DFT results

| Formula | Symmetry | System | Method | Result |
|---|---|---|---|---|
| Cs2PdTe2 | Pbam | - | DFT-LDA | theoretical largest energy gap near the Fermi level 0.941 eV; theoretical electronic gap between occupied and empty levels 0.941 eV |
| Ga5InAs4Sb2 | Pmm2 | silicon substitutional on gallium (SiGa) (site 3 of 5), 1-in-10 replacement | DFT (PBEsol) | substitutional energy 1.1 eV |